Simulation summary

At the DFT (r2SCAN) level, the substitutional-interstitial W-B pair (W on the Cu site) in Cu in Fm-3m (cell with 108 lattice sites, defect–defect distance 2.04 Å, 4 bridging host atoms, B 5-fold coordinated to Cu) shows a V_rel(pair) − ΣV_rel(isolated defects) of 1.1 Å^3, a largest shift in position of any host atom of 0.27 Å, a partial charge on tungsten from Bader analysis of 0.62 e, a minimum W-Cu distance of 2.54 Å, an offset Δr(W) from the lattice site of 0.11 Å and a partial charge on boron from Bader analysis of -0.41 e.